First-principles data

Compound	Space group	System	Method	Remark	Mean in-plane stress, positive in tension [GPa]
Ge3Si3N8	R3, rhombohedral	-2.4% biaxial strain parallel to (10-10)	PBEsol	-	-11.01
TaPbS2	P63/mmc, hexagonal	-1.6% biaxial strain parallel to (0001)	PBE	-	-3.176
GeSi5N8	I-4	+3% biaxial strain in the (110) plane, other dimensions held	PBE	-	15.71
Hf2CSi	R-3m, rhombohedral	+2% biaxial strain parallel to (0001)	PBE	-	4.563
Ga3AlAs4	Cm, monoclinic	-3% biaxial strain parallel to (010)	LDA	-	-4.757
FeCoAs2	Pmn21, orthorhombic	+2.4% biaxial strain parallel to (001)	PBEsol	-	7.599
YCuOS	Pmm2, orthorhombic	+2.4% biaxial strain parallel to (001)	PBEsol	doubtful	4.871
Ag3CuIn8	C222, orthorhombic	-4.5% biaxial (001) strain at constant perpendicular cell length	PBE	-	-8.325